Calculated properties

Task: estimate the r2SCAN+rVV10 result for the (001) face of stannite Cu2CdSiTe4 (a half-occupied layer of Cu termination above 2 Te).
Answer: surface energy 0.45 J/m²

Task: estimate the DFT (r2SCAN) result for the (001) face of Ca2BN2H (No. 62) (Ca termination above N).
Answer: surface energy 0.86 J/m²

Q: What does DFT (r2SCAN) give for the (100) face of A15 Nb3In (a half-occupied layer of Nb termination above Nb2In)?
A: The surface energy is 1.98 J/m².

Task: estimate the DFT (r2SCAN) result for the (001) face of NiRhAs (No. 129) (Rh termination above As).
Answer: surface energy 1.58 J/m²